Simulation summary

compound & system & method & remark & result \\
\hline
rs-ZnO with 25 cation% Li and 25 cation% In & stress-free, one quasi-random Zn24Li12In12O48 cell & GGA-PBEsol & not checked against measurements & lattice constant a 4.347 Å \\
GaN:Be,Si (12.5 and 12.5 cat%, respectively), layered hexagonal structure with the layers fixed flat & stress-free, one quasi-random Ga36Be6Si6N48 cell & LDA & not checked against measurements & lattice constant a 3.193 Å; lattice constant c 4.633 Å \\